DFT results

[r²SCAN+rVV10] Ba6N2Te3 (R-3c): average Ba vibrational frequency ωav = 83 cm-1, average N vibrational frequency ωav = 285 cm-1, average Te vibrational frequency ωav = 80 cm-1